DFT results

With r2SCAN+rVV10, we obtain for glassy 66.7SiO2-20K2O-8.7B2O3-4.7Na2O (mol%) (remark: a learned potential made the glass; the cells have voids) an average Born dynamical charge of boron of 2.05 e, an average Born dynamical charge of potassium of 1.16 e, an average Born dynamical charge of sodium of 1.04 e, an average Born dynamical charge of oxygen of -1.58 e and an average Born dynamical charge of silicon of 2.98 e. Calculations on glassy 12.2Y2O3–22Al2O3–65.8SiO2 (mol%) with r2SCAN+rVV10 (remark: a learned potential made the glass) yield a Cahill–Pohl κ_min at room temperature of 1.1 W m⁻¹ K⁻¹, a Cahill–Pohl κ_min(T → ∞) of 1.3 W m⁻¹ K⁻¹, a compressional wave velocity of 6.17 km/s and a transverse elastic wave velocity of 3.50 km/s.